First-principles data

Compound; Symmetry; System; Functional; Remark; Transition level above valence band (+2/+1) [eV]; Transition level below conduction band (+2/+1) [eV]; Transition level above valence band (+1/0) [eV]; Transition level below conduction band (+1/0) [eV]
RbLuO₂; R3̄m; Lu_{Rb}; HSE; further charges may be stable; 4.37; 0.65; 4.75; 0.27